Simulation summary

Calculations on the band of the Si-O stretch of OH bonded to Hf and Si (one mode per cell) at the reacting site after the step Hf-O-H* + InMe3 → Hf-O-InMe2* + CH4 (earlier: HfCl4 binds at O-H and loses Cl as HCl, then H2O replaces the grafted group's Cl with OH, releasing HCl (three times)) on α-cristobalite SiO2(101) with 4.9 single silanols per nm² (1.6 nm² cell) with DFT-PBEsol (remark: the product may have lower forms) yield a mean length of the stretching bonds of 1.672 Å.
Calculations on the Ag_Al defect in α-alumina (net spin 2 μB at charge 0 and 1 μB at charge -1) with DFT-HSE06 (remark: such values missed their lab check) yield a relaxation energy (charge 0, from the geometry of charge -1) of 1.13 eV, a Huang Rhys factor (charge 0, from the geometry of charge -1) of 20, an effective phonon energy (charge 0, along the 0/-1 configuration coordinate) of 46 meV, a relaxation energy (charge -1, from the geometry of charge 0) of 1.20 eV, a Huang Rhys factor (charge -1, from the geometry of charge 0) of 21 and an effective phonon energy (charge -1, along the 0/-1 configuration coordinate) of 45 meV.
Calculations on an O atom (bonded to 3 In; 3.35 Å from the defect) at an O vacancy holding one H (charge +1; as H on metal; the missing O was bonded to 2 In and 2 Zn; nearest metals Zn at 1.9 Å, In at 2.2 Å, In at 2.3 Å, Zn at 2.7 Å and In at 3.8 Å) in amorphous In-Zn oxide (In:Zn = 5:1) with HSE06 on r²SCAN geometries (remark: such values missed their lab check; a learned potential made the glass) yield a quadrupole coupling C_Q of ¹⁷O of 5.51 MHz.
With r²SCAN+rVV10//rev-vdW-DF2, we obtain for CH2CHCHCH adsorbed on the Rh(100) surface (remark: the same calculation in rev-vdW-DF2 missed its lab check) a formation energy (against CH4(g) and H2(g)) of 2.80 eV.